First-principles data

Task: estimate the PBEsol result for Cd<sub>2</sub>HgZnS<sub>4</sub> (R3m, No. 160).
Answer: a-axis length 4.037 Å, c 39.84 Å, crystallographic density D<sub>x</sub> 5.485 g/cm³ and average nearest-neighbor distance ⟨d<sub>NN</sub>⟩ 2.447 Å

Task: estimate the PET-OMat-S (machine-learned potential) result for Hf<sub>2</sub>TiCoV<sub>4</sub>Ge<sub>4</sub> (Amm2, No. 38) (10 GPa).
Answer: atomic volume 14.7 A^3/atom

Q: What does PBEsol give for BaAg2MoS4 (I222) (remark: not the ground state)?
A: The net spin moment is 0.23 Bohr magnetons per atom.

Q: What does rVV10 give for HfPt<sub>2</sub>S<sub>5</sub>Se (P3m1, No. 156)?
A: The elastic tensor component C<sub>13</sub> is 21.83 GPa, the elastic tensor component C<sub>33</sub> is 39.56 GPa, the elastic tensor component C<sub>44</sub> is 18.49 GPa and the Poisson's ratio ν<sub>H</sub> in the Hill approximation is 0.232.

Task: estimate the LDA result for Ga2Sb (P63/mmc) (+2.4% uniaxial strain along [0001], other dimensions held).
Answer: electronic DOS in a window of about ±0.2 eV centered on the Fermi energy 0.418 states/eV per atom

Q: What does PBEsol give for Hf3PdAg2 (P4/mmm)?
A: The c-axis resistivity scaling figure of merit (ρ<sub>0λ</sub>) is 11.99 10⁻¹⁶ Ω m².

Task: estimate the PBEsol result for MnFe<sub>2</sub>Ni (I4/mmm, No. 139) (-1% biaxial strain parallel to (001)) (remark: doubtful).
Answer: net spin moment 0.46 Bohr magnetons per atom

Q: What does DSH+SOC give for YAgOSe (R-3m, No. 166)?
A: The calculated min. direct gap is 1.971 eV.